DFT results

Calculations on the reaction Co(tmeda)* → Co(CH3N(CH3)CH2CHN(CH3)CH3)* + H* on Co(0001) (tmeda: tetramethylethylenediamine) with r2SCAN+rVV10//rev-vdW-DF2 (remark: this method puts whole depositions too far uphill) yield a ΔE of reaction with adsorbates at infinite separation of 0.50 eV. With DFT (r2SCAN), we obtain for an O vacancy near the interface of amorphous HfO2 on amorphous InGaZn4O7 (0.2 Å into the amorphous HfO2 from interface 1, at a site bonded to 2 Hf + 1 Zn) (remark: one site in one model; one charge is only metastable; the defect moves or rebonds away from this site; a lower structure may be missing; the same calculation in HSE06 missed its lab check) a defect level (+2/0) above E<sub>V</sub> of a-InGaZn<sub>4</sub>O<sub>7</sub> of 3.62 eV. Calculations on SiH<sub>3</sub>SiH<sub>2</sub> on Mo(110) with 1.7 preadsorbed (CH<sub>3</sub>)<sub>3</sub>CN per nm² (lateral cell area: 1.75 nm²) with rev-vdW-DF2 (remark: this method missed its lab check on clean surfaces) yield a formation energy (reference species: SiH<sub>4</sub>(g), H<sub>2</sub>(g)) of -2.38 eV. With optB88-vdW//r2SCAN+rVV10, we obtain for the reaction O-H* + RuO4 → O-RuO3(OH)* on OH-covered Cu<sub>2</sub>O(100) (5.6 bridging OH per nm²), a model for native Cu oxide (slab cell with a surface area of 1.43 nm²) (remark: r2SCAN+rVV10 missed its lab check on barriers; a lower path may exist; a structure isn't fully relaxed; its electronic state is in doubt; the path was followed in a higher electronic state) a TS energy relative to separated reactants of -0.75 eV.